Calculations on a (010) slab of monoclinic strontium gallium germanide (Sr₂Ga₂Ge) in #12 (8.4 Å thick) with r²SCAN+D3(BJ)-ATM yield a density of states within about 0.2 eV of the Fermi level of 0.605 states/eV per atom.

With DFT-HSE06, we obtain for a (100) slab of B19 MoRh in #51 (8.8 Å thick) a theoretical band gap of 0.00 eV. Measurements on bulk MoRh (phase not stated) find a band gap of 0 eV (a metal, no gap).

With HSE03, we obtain for the (100) surface of Na2Tl3Br5 in C2/m (12.7 Å film) (remark: doubtful: it includes the strain energy of another functional's geometry) a surface energy of 0.15 J/m².

With DFT-r2SCAN, we obtain for a neutral La antisite on the Tl site (site 1 of 2) in monoclinic lanthanum yttrium thallium sulfide (LaYTl₂S₄) in #10 (vs. pure elements, 32 atoms/cell) a formation energy of -1.06 eV.

With r²SCAN+D3(BJ), we obtain for a (010) slab of orthorhombic intermetallic Mg₅Rh₆Sn in #65 (13.1 Å thick) a work function of 4.30 eV.

Calculations on Ti substituting for Sb in Na2ScSbTe4 in P2/m (1 in 4) with DFT-PBEsol yield a net spin moment of the cell of 1 μB and a largest spin moment on one atom of 0.832 μB.

With DFT-r2SCAN, we obtain for a Hf-for-Zr substitution (site 2 of 3) in tetragonal zirconium titanium nitride (Zr₇TiN₈) in #123 (substituted fraction x = 1/14) a lattice constant a of 6.429 Å, a lattice constant c of 4.551 Å, a mean distance from the doped site to its 6 nearest neighbours of 2.240 Å and a change in volume per atom of -0.236 %.

With DFT-PBEsol, we obtain for a Mg-for-Fe substitution in monoclinic cesium iron oxide (Cs₄Fe₂O₅) in #15 (substituted fraction x = 1/8) (remark: not the ground state) a net spin moment of the cell of 34 μB and a largest spin moment on one atom of 3.542 μB.

With rev-vdW-DF2, we obtain for tetragonal intermetallic Zr₄Ag in #139 a density of states within about 0.2 eV of the Fermi level of 0.841 states/eV per atom.

Calculations on tetragonal silver cadmium gallium oxide (AgCd₂GaO₄) in #121 with SevenNet-l3i5 (machine-learned potential) yield a lowest optical phonon at the zone centre (negative if imaginary) of 45.82 cm⁻¹.

With HSE12, we obtain for tetragonal copper gallium aluminum telluride (CuGa₄AlTe₈) in #111 a theoretical widest gap near the Fermi level of 1.246 eV and a theoretical gap between filled and empty levels of 1.246 eV.

Calculations on a slab model of the (001) surface of intermetallic Co₂Pt (slab thickness of about 11 Å) with DFT (LDA) yield a magnetic moment of 1.29 μB per atom.

With MACE-MPA-0 (machine-learned potential), we obtain for orthorhombic intermetallic PdPt₂Ni₅ in #65 a bulk modulus of 205 GPa.

Calculations on a (001) slab of clinopyroxene NaFeGe₂O₆ (10.5 Å thick) with DFT-HSE06 (remark: not the ground state) yield an electron affinity of 5.46 eV.

Calculations on In5Ge in Cmmm with MACE-MPA-0 (machine-learned potential) (remark: without LO-TO splitting) yield a highest zone-center phonon of 122 cm⁻¹.

Calculations on Ba4Sr2Ca3 in C2/m with DFT (LDA) (remark: doubtful: it includes the strain energy of another functional's geometry) yield a formation energy of 0.07 eV per atom.